Simulation summary

At the DFT-PBE level, antifluorite K2PtCl6 (111) in Fm-3m, cubic (17.3-Å-thick slab) shows a CBM depth below vacuum of 4.81 eV. At the DFT-r2SCAN level, Sr3CrN3 (0001) in P6_3/m, hexagonal (5.2-Å-thick slab) shows a CBM depth below vacuum of 1.78 eV.